Simulation summary

Task: estimate the mBEEF result for RuCu₂O₅ [I4mm, No. 107] (-2.4% biaxial strain in the (001) plane).
Answer: N(E) within ~0.2 eV of EF 0.215 states/eV per atom

Q: What does DFT (LDA) give for CaNiSi₂ [P6₃/mmc, No. 194] (+2% uniaxial strain along [0001])?
A: The N(E) within ~0.2 eV of EF is 0.316 states/eV per atom.

Task: estimate the r²SCAN+D3(BJ) result for NbSnSe4 [C2/m].
Answer: N(E) within ~0.2 eV of EF 0.408 states/eV per atom

Q: What does hybrid DFT (HSE06) give for VNi₅Cu₂ [I4/mmm, No. 139] (+2.4% biaxial strain in the (001) plane)?
A: The N(E) within ~0.2 eV of EF is 0.308 states/eV per atom.